First-principles data

Q: What does DFT (PBEsol) give for Li3Au (Fm-3m) (-3% uniaxial strain along [001])?
A: The uniaxial stress (+ tensile, − compressive) is -0.204 GPa.